At the PET-OMat-S (machine-learned potential) level, CeRu2Sb2 (I4/mmm) shows an atomic volume of 21.8 Å^3/atom.

According to DFT-HSE06, ZnSb2O6 (C2) (on the lattice of ZnV2O6) (remark: doubtful: the cells may differ in a second way, such as a distortion that only some of them made, so their differences needn't come from the stated change) has a photon energy at which the absorption coefficient reaches 10 μm⁻¹ of 3.183 eV, a spectral reflectance at 589 nm of 14.55 %, a RI at 589 nm of 2.234, an absorption index k at 589 nm of 0.000, a RI at 193 nm of 2.066 and an absorption index k at 193 nm of 0.778.

At the DFT-PBEsol level, NaCdI3 (R-3) (remark: doubtful) shows an orientationally averaged effective hole mass (harmonic average) of 0.959 mₑ.

According to DFT-HSE06, CdHg2Te3 (F222) has a DOS within ~0.2 eV of EF of 0.348 states/eV per atom.

At the DFT-PBEsol level, ordered ReSi0.5Ge0.5 (P21) shows a calculated electronic band gap of 0.00 eV.

According to PET-OMat-S (machine-learned potential), AlV3C2N2 (P-6m2) has a formation energy of -0.56 eV per atom.

At the DFT-PBEsol level, CsCuSe (P63/mmc) shows an electron effective mass m* of 0.08 mₑ.

At the DFT-HSE06 level, Pd2AuTe6 (P-31m) (+2.4% biaxial strain in the (0001) plane, other dimensions held) shows a DOS within ~0.2 eV of EF of 0.470 states/eV per atom.